| Formula | Symmetry | System | Method | Result |
|---|---|---|---|---|
| Cd3ZnS2Se2 | R3m | neutral S vacancy (VS) (next to 3 Cd and 1 Zn), 32-atom supercell | PBEsol | mean outward shift of the defect site's first shell of neighbours -0.263 Å; largest shift of a host atom 0.430 Å |
| Pb4SnSe5 | I4/mmm | - | PET-OMat-S (machine-learned potential) | bulk modulus 43 GPa |
| PdIn | P4/mmm | neutral Pd vacancy (VPd), (001) biaxial strain ε = +1%, 32-atom cell, In-rich limit | PET-OMAD-S (machine-learned potential) | defect formation energy -0.1 eV |
| In3AlGa2As3Sb3 | P31m | - | PBEsol | energy of formation -0.1 eV per atom |